Simulation summary

Interstitial He in TaPd8 [I4/mmm] was studied in DFT (r2SCAN), where its total magnetic moment of the cell with one extra He atom relative to the pristine cell equals 0.00 μB.
Within DFT (r2SCAN), interstitial helium (He_{i}) in Sc3RhO6 [R-3, no. 148] is found to have a total magnetic moment of the cell with one extra He atom relative to the pristine cell of 0.00 μB.
Within DFT (r2SCAN), interstitial helium (He_{i}) in MgNiSi2O6 [C2/c, no. 15] is found to have a total magnetic moment of the cell with one extra He atom relative to the pristine cell of 0.00 μB.
Within DFT (r2SCAN), interstitial helium (He_{i}) in Hf3N [R-3c, no. 167] is found to have a total magnetic moment of the cell with one extra He atom relative to the pristine cell of 0.00 μB.
Within DFT (r2SCAN), interstitial helium (He_{i}) in TiNiP [Pnma, no. 62] is found to have a total magnetic moment of the cell with one extra He atom relative to the pristine cell of 0.00 μB.
Within DFT (r2SCAN), interstitial helium (He_{i}) in β-zirconium monosilicide [Cmcm, no. 63] is found to have a total magnetic moment of the cell with one extra He atom relative to the pristine cell of 0.00 μB.
Within DFT (r2SCAN), interstitial He in TaP2 [C2/m] is found to have a total magnetic moment of the cell with one extra He atom relative to the pristine cell of 0.00 μB.
Interstitial helium (He_{i}) in inverse spinel magnesium gallate [Imma, no. 74] was studied in DFT (r2SCAN), where its total magnetic moment of the cell with one extra He atom relative to the pristine cell equals 0.00 μB.
Interstitial He in HfAsS [Immm] was studied in DFT (r2SCAN), where its total magnetic moment of the cell with one extra He atom relative to the pristine cell equals 0.00 μB.
Interstitial helium (He_{i}) in Sc5S7 [C2/m, no. 12] was studied in DFT (r2SCAN), where its total magnetic moment of the cell with one extra He atom relative to the pristine cell equals 0.00 μB.
Within DFT (r2SCAN), interstitial He in Th2Ru12As7 [P-6] is found to have a total magnetic moment of the cell with one extra He atom relative to the pristine cell of 0.00 μB.
Within DFT (r2SCAN), interstitial helium (He_{i}) in GdScO2 [R-3m, no. 166] is found to have a total magnetic moment of the cell with one extra He atom relative to the pristine cell of 0.00 μB.
Within DFT (r2SCAN), interstitial He in Sc3FeC4 [Immm] is found to have a total magnetic moment of the cell with one extra He atom relative to the pristine cell of 0.86 μB.
Interstitial helium (He_{i}) in ZrNb5C6 [C2/m, no. 12] was studied in DFT (r2SCAN), where its total magnetic moment of the cell with one extra He atom relative to the pristine cell equals 0.00 μB.
Interstitial helium (He_{i}) in MoP2 (molybdenum diphosphide) [Cmc21, no. 36] was studied in DFT (r2SCAN), where its total magnetic moment of the cell with one extra He atom relative to the pristine cell equals 0.00 μB.